Simulation summary

* ordered Mg0.5Zn0.5S0.5Se0.5 [Cc, no. 9]: DFT-LDA formation energy referenced to the I-42d phases of Mg2SSe and Zn2SSe 18.08 meV atom⁻¹